| Formula | Symmetry | Functional | Remark | K_0 [GPa] |
|---|---|---|---|---|
| YScSn | P4/nmm | HSEsol | - | 73 |
| Sr2AuAs | R3m | MACE-MPA-0 (machine-learned potential) | - | 34 |
| Cd3SeSTe | C2221 | Stillinger-Weber (force field) | - | 50 |
| ScTiRh | P-62m | DFT-PBEsol | - | 128 |
| Sr4SbAs3H4 | Cm | DFT-PBEsol | - | 35 |
| CaPdCu | Imma | DFT-PBEsol | - | 94 |
| CaMg2VO4 | Cmmm | DFT-PBEsol | not the ground state | 146 |
| LiAgPtSn | F-43m | DFT (LDA) | - | 126 |